Calculated properties

[HSE06 on r²SCAN geometries] a-InGaZnO (In:Ga:Zn = 5:1:3), O atom (bonded to 2 In and 2 Zn at 1.95 to 2.17 Å), defect-free, quenched sample 2 (remark: such values missed their lab check; a learned potential made the glass): ¹⁷O C_Q = -1.84 MHz
[r²SCAN+rVV10] wurtzite Al0.75Sc0.25N with Ti on 12.5% of the cation sites and compensating vacancies on 4.17% of the cation sites, stress-free, one quasi-random Al28Sc12Ti6N48 cell (remark: this method missed its lab check; functionals disagree widely): piezoelectric coupling coefficient kt^2 = 34.0 %
[ωB97M-V//ωB97X-D3(BJ)] gas-phase OH⁺ formation via e⁻ + Bi(OH)2 → Bi(OH) + OH⁺ + 2e⁻ (remark: not checked against measurements): thermochemical onset at 0 K = 15.70 eV
[r²SCAN+rVV10] fluorinated β-Ga2O3(010) with 11.6×10¹⁴ F/cm², top Ga atom (originally bonded to 3 F and 2 O) carrying 1 PMe3, 1.37 nm² cell (remark: the surface is metastable, as it has a lower form): Bader charge on Ga = 1.80 e, Σq_Bader over the ligands = 0.53 e, Δz(Ga), outward positive = 0.19 Å, shortest bond distance from the Ga atom to the surface = 1.87 Å, no. of Ga-surface bonds left = 4
[HSE06 (relaxed in HSE06)] substitutional F at the O site in amorphous InGaZnO4, at an O site originally bonded to Ga at 1.85 Å, Ga at 1.86 Å, Zn at 2.11 Å (remark: a learned potential made the glass; not checked against measurements; one site in one model; includes a lasting rearrangement of the glass): charge-state transition level (+1/−1) under the CBM = 0.05 eV
[ωB97M(2)//PBE0-D3(BJ)] gas-phase reaction SiMe3Cl + NH3 → SiMe2Cl(NH2) + CH4: ΔH_rxn at 298 K = -63.1 kJ mol⁻¹
[DFT (LDA)] Ba-substituted perovskite SrTiO3 (4 Ba on Sr sites per 8 formula units), one quasi-random cell, (001) film at +1% biaxial strain, space group Ama2, pseudocubic axes a ≤ b, single domain at 0 K and fixed strain (remark: the same calculation in r2SCAN+rVV10 missed its lab check; for one orientation of the dopants; the cell is polar, so this may be a frozen ferroelectric's response; omits the quantum motion that keeps real SrTiO3 non-polar): large-signal εr (E ⊥ film plane, ±1 MV/cm) = 150, out-of-plane polarization change ΔP⊥ under an applied field of 1 MV/cm = 13.16 μC/cm², out-of-plane energy storage density at 1 MV/cm = 5.65 J/cm³
[PBEsol on r²SCAN geometries] hexagonal B2Ti (P6/mmm), Al_i (remark: not checked against measurements; may not be converged with the cell's size; it pushes an atom of B off its site): dissolution energy of Al, referenced to bulk Al = 9.44 eV
[rev-vdW-DF2] reaction 2/3 Al(CH3)3(g) + MoO2Cl2(g) → Mo(s) + 2/3 AlCl3(g) + 2 CO(g) + 3 H2(g) (remark: this method missed its lab check, putting depositions too far uphill): ΔE_elec of reaction = 2.67 eV, free energy of reaction, ΔGr, at 200 °C and a partial pressure of 1 bar for each gas = -0.19 eV, free energy of reaction, ΔGr, at 300 °C and a partial pressure of 1 bar for each gas = -0.66 eV, free energy of reaction, ΔGr, at 400 °C and a partial pressure of 1 bar for each gas = -1.14 eV
[PBEsol on r²SCAN+rVV10 geometries] a free-standing (011) film of 8 cation layers cut from non-polar orthorhombic (Pbcn) ZrO2, indexed on a 5.0 × 5.6 × 5.2 Å cell, with 2 H2O taken up on each face per 38 Å² cell (remark: not checked against measurements; the Pbcn crystal isn't quite a minimum; it may have no barrier to the lower form; only metastable): formation energy relative to monoclinic P21/c bulk and gas-phase H2O at 0 K = 241.7 meV per cation
[r²SCAN+rVV10] a-SiO2 (4.1 F/nm²), surface O atom (bonded to Si, and to C of the adsorbate; 2.1 Å below the adsorbate-free surface's top heavy atom) beside reacted butanal (inserted into a surface Si-O bond), coverage 0.69 per nm² (remark: one small patch, and a learned potential made the glass; the surface is metastable, as it has a lower form; other products may be lower): oxygen–silicon bond length = 1.61 Å, surface–adsorbate O–C bond length = 1.41 Å
[DFT-r2SCAN] Mg/O co-substituted zinc-blende AlN with cation-site Mg and anion-site O fractions of 2.08% and 2.08% respectively, stress-free, one quasi-random Al47MgN47O cell (remark: not checked against measurements): lattice parameter a = 4.375 Å
[PBE0-D3(BJ)/SMD//B3LYP-D4] aqueous cleavage of the Si-Si bond of Si(AsH2)(SiH3)(OH)-SiH3 (a cluster model of silicon with arsenic) by F⁻, 3 further explicit waters, etchant at 1 mol/L, associative path (remark: this method missed its lab check): effective activation Gibbs energy at 25 °C (maximum rise above the lowest preceding minimum, reactants included) = 76.5 kJ mol⁻¹, log10 of the reaction rate per bond in 1/s from the Eyring equation at 25 °C with 1 M etchant = -0.6
[r²SCAN+rVV10] N2O adsorbed on Ir(111), with a quarter layer of O in fcc hollows (2×2), coverage 0.98 per nm², reacted: split into N2 (on Ir) and O (on Ir), 1 N-O bond opened (remark: not checked against measurements; other products may be lower): E_ads for reactive adsorption from the gas phase (negative if exothermic) = -2.41 eV
[DFT-r2SCAN] a Si dangling bond (backed by three O) near the interface of nitrided SiO2 on Si(001), 5.8 Å into the amorphous SiO2 from interface 1, total charge 0, reaction: Si• + H2 → Si-H + H (remark: one path at one site in one model; the same calculation in HSE06 missed its lab check): Ea,fwd = 0.38 eV, reverse barrier = 0.20 eV, reaction energy ΔEr (EFS − EIS) = 0.18 eV
[rev-vdW-DF2] Mo((CH3)3CN)2* on Si-terminated Mo3Si(110): shortest Mo(adsorbate)–Mo(surface) bond length = 2.53 Å, nearest-neighbour Mo_ads–Si_surf distance = 2.60 Å, nearest-neighbour N_ads–Si_surf distance = 1.81 Å, longest C-C bond length in the adsorbate = 1.54 Å, maximum Mo-N bond length within the adsorbate = 1.95 Å, maximum C-N bond length within the adsorbate = 1.49 Å